Calculated properties

- Au2SnMoS6 (space group P1): r2SCAN+rVV10 atomic volume 22.8 Å³ per atom
- In$_{2}$FeTe$_{4}$ (space group Cm): r²SCAN atomic volume 34.5 Å³ per atom
- CuPtLi$_{2}$ (space group Fm-3m): r²SCAN atomic volume 12.2 Å³ per atom
- Ru$_{2}$SnSe$_{4}$ (space group P1): r2SCAN+rVV10 atomic volume 19.3 Å³ per atom